{"formula": "MoCl3", "sg": "P-31c, trigonal", "xc": "HSE06", "theoretical bandgap in the monolayer limit [eV]": 3.73}